## the aqueous equilibrium [Hf(C3H2O4)2(H2O)3] ⇌ [Hf(C3H2O4)2(OH)(H2O)2]⁻ + H⁺, ligand, in any protonation state: malonate
ωB97M-V/C-PCM//B3LYP-D4 with no outer waters and a literature proton hydration energy results
remark: the same calculation in ωB97M-V/SMD missed its lab check
acid ionization constant (pK_a) at 25 °C: -5.0

## the aqueous equilibrium [Hf(C2H5NO2)(OH)2(H2O)3]²⁺ ⇌ [Hf(C2H4NO2)(OH)2(H2O)3]⁺ + H⁺, ligand, in any protonation state: glycinate
DLPNO-CCSD(T)/CBS//B3LYP-D4 plus ωB97M-V/SMD solvation with no outer waters and a literature proton hydration energy results
remark: the same calculation in ωB97M-V/SMD missed its lab check; the method's mean absolute error on like measurements is 4.4 log units
acid ionization constant (pK_a) at 25 °C: 1.0

## the aqueous equilibrium [Hf(H3SiO4)(OH)(H2O)5]²⁺ ⇌ [Hf(H3SiO4)(OH)2(H2O)3]⁺ + H2O + H⁺, ligand, in any protonation state: silicate
PBE0-D3(BJ)/SMD//B3LYP-D4 with no outer waters and a literature proton hydration energy results
remark: the same calculation in ωB97M-V/SMD missed its lab check; the method's mean absolute error on like measurements is 4.1 log units
acid ionization constant (pK_a) at 25 °C: -2.5

## dissociation of aqueous [Sn(C2H4NO2)(OH)3(H2O)] into H⁺ and [Sn(C2H4NO2)(OH)4]⁻, ligand, in any protonation state: glycinate
ωB97M-V/C-PCM//B3LYP-D4 with no outer waters and a literature proton hydration energy results
remark: the same calculation in ωB97M-V/SMD missed its lab check
acid ionization constant (pK_a) at 25 °C: 3.7

## the aqueous equilibrium [Hf(C6H6O7)(H2O)5]²⁺ ⇌ [Hf(C6H5O7)(H2O)5]⁺ + H⁺, ligand, in any protonation state: citrate
PBE0-D3(BJ)/SMD//B3LYP-D4 with no outer waters and a literature proton hydration energy results
remark: the same calculation in ωB97M-V/SMD missed its lab check; the method's mean absolute error on like measurements is 4.1 log units
acid ionization constant (pK_a) at 25 °C: -2.6

## solution-phase equilibrium [Fe(CH3N5)2(OH)2(H2O)2]⁺ ⇄ [Fe(CH2N5)(CH3N5)(OH)2(H2O)2] + H⁺ (solvent: water), ligand, in any protonation state: 5-aminotetrazolate
PBE0-D3(BJ)/SMD//B3LYP-D4 with no outer waters and a literature proton hydration energy results
remark: the same calculation in ωB97M-V/SMD missed its lab check; the method's mean absolute error on like measurements is 4.1 log units
acid ionization constant (pK_a) at 25 °C: 6.2

## proton dissociation step [Cr(NH2OH)(H2O)5]^3+ <=> [Cr(NH2OH)(OH)(H2O)4]^2+ + H^+ in water, ligand, in any protonation state: hydroxylamine
ωB97M-V/SMD//B3LYP-D4 with 12 explicit outer waters results
remark: this method missed its lab check; the method's mean absolute error on like measurements is 1.6 log units
acid ionization constant (pK_a) at 25 °C: 2.2
standard Gibbs free energy of reaction at 25 °C: 12.8 kJ/mol

## solution-phase equilibrium [Co(C3H3O4)(H2O)5]²⁺ ⇌ [Co(C3H2O4)(H2O)4]⁺ + H⁺ + H2O (solvent: water), ligand, in any protonation state: malonate
ωB97M-V/SMD//B3LYP-D4 with 12 explicit outer waters results
remark: this method missed its lab check; the method's mean absolute error on like measurements is 1.6 log units; a structure keeps a stray imaginary mode
acid ionization constant (pK_a) at 25 °C: -4.7
standard Gibbs free energy of reaction at 25 °C: -26.6 kJ/mol

## solution-phase equilibrium [Pd(C2H3O2)(H2O)3]⁺ ⇄ [Pd(C2H3O2)(OH)(H2O)2] + H⁺ (solvent: water), ligand, in any protonation state: acetate
LC-ωPBE-D3(BJ)/SMD//B3LYP-D4 with no outer waters and a literature proton hydration energy results
remark: the same calculation in ωB97M-V/SMD missed its lab check; the method's mean absolute error on like measurements is 4.1 log units
acid ionization constant (pK_a) at 25 °C: 4.5

## the aqueous equilibrium [La(C2H5O7P2)(H2O)5] ⇌ [La(C2H4O7P2)(H2O)5]⁻ + H⁺, ligand, in any protonation state: 1-hydroxyethane-1,1-diphosphonate
ωB97M-V/SMD//B3LYP-D4 with 12 explicit outer waters results
remark: this method missed its lab check; the method's mean absolute error on like measurements is 1.6 log units
acid ionization constant (pK_a) at 25 °C: 5.0
standard Gibbs free energy of reaction at 25 °C: 28.4 kJ/mol

## the aqueous equilibrium [Ta(HPO4)(OH)4(H2O)]⁻ ⇌ [TaO(HPO4)(OH)3(H2O)]²⁻ + H⁺, ligand, in any protonation state: phosphate
ωB97M-V/SMD//B3LYP-D4 with 12 explicit outer waters results
remark: this method missed its lab check; the method's mean absolute error on like measurements is 1.6 log units
acid ionization constant (pK_a) at 25 °C: 2.4
standard Gibbs free energy of reaction at 25 °C: 13.9 kJ/mol

## the aqueous equilibrium [Cr(C2H4NO2)(H2O)4]²⁺ ⇌ [Cr(C2H4NO2)(OH)(H2O)3]⁺ + H⁺, ligand, in any protonation state: glycinate
ωB97M-V/SMD//B3LYP-D4 with 12 explicit outer waters results
remark: this method missed its lab check; the method's mean absolute error on like measurements is 1.6 log units
acid ionization constant (pK_a) at 25 °C: 3.2
standard Gibbs free energy of reaction at 25 °C: 18.3 kJ/mol